Simulation summary

DFT-r2SCAN run on SrRuO3 (I4/mcm), Ir substituting for Ru, 1 in 8 finished: electronic density of states near the Fermi level (within about 0.4 eV) = 0.302 states/eV per atom, spin polarization near the Fermi level = -72.84 %, total magnetic moment per cell = 15.03 μB, largest single-site spin moment (m_max) = 1.320 μB
HSEsol run on InZr2N MAX phase, Sn substituting for In, 1/8 substitution finished: electronic density of states near the Fermi level (within about 0.4 eV) = 0.316 states/eV per atom